| compound | symmetry | system | method | longitudinal elastic stiffness given to AMSET [GPa] |
|---|---|---|---|---|
| Zn₂CdTe₃ | No. 44 | temperature: 900, bands: hse06, carriers: holes, doping: 19 | strained cells' stresses (r2SCAN+rVV10) | 76 |
| ordered Mg₀.₅Cd₀.₅Te | No. 115 | - | strained cells' stresses (r2SCAN) | 57 |
| rock-salt strontium polonide | - | - | strained cells' stresses (r2SCAN) | 57 |
| ordered PbTe₀.₅Se₀.₅ | No. 166 | - | strained cells' stresses (r2SCAN+rVV10) | 87 |
| kesterite-type ZnCu₂SiTe₄ | - | - | strained cells' stresses (r2SCAN+rVV10) | 97 |
| AgCsTe₃ | No. 15 | - | strained cells' stresses (r2SCAN+rVV10) | 27 |
| Be₂ZnTe₃ | No. 9 | - | strained cells' stresses (r2SCAN+rVV10) | 105 |
| AgGaSeS | Cc | - | strained cells' stresses (r2SCAN) | 86 |
| chalcopyrite LiInTe2 | I-42d | - | strained cells' stresses (r2SCAN) | 42 |
| zinc-blende CdSe | F-43m | - | strained cells' stresses (r2SCAN+rVV10) | 73 |
| ordered Hg₀.₂Cd₀.₈Se | No. 160 | - | strained cells' stresses (r2SCAN+rVV10) | 73 |
| Na5AgI4 | I4/mmm | - | strained cells' stresses (r2SCAN+rVV10) | 31 |
| MgSc2Te4 | Fd-3m | - | strained cells' stresses (r2SCAN+rVV10) | 71 |
| ThOTe | P4/nmm | temperature: 600, bands: hse06, carriers: holes, doping: 19 | strained cells' stresses (r2SCAN+rVV10) | 159 |
| α-Al2O3 | R-3c | - | strained cells' stresses (r2SCAN) | 476 |
| AlCdSbTe | No. 160 | temperature: 900, carriers: electrons, doping: 19 | strained cells' stresses (r2SCAN+rVV10) | 79 |
| MgZn3Te4 | I-42m | temperature: 300, bands: hse06, carriers: electrons, doping: 18 | strained cells' stresses (r2SCAN) | 75 |
| ordered CdTe₀.₂₅S₀.₇₅ | No. 121 | temperature: 300, bands: hse06, carriers: electrons, doping: 19 | strained cells' stresses (r2SCAN+rVV10) | 77 |
| SnPtSe | No. 198 | - | strained cells' stresses (r2SCAN) | 198 |
| InSb₃Se₆ | No. 11 | - | strained cells' stresses (r2SCAN+rVV10) | 50 |
| Sn₄CaTe₅ | No. 166 | temperature: 900, bands: hse06, carriers: electrons, doping: 19 | strained cells' stresses (r2SCAN+rVV10) | 85 |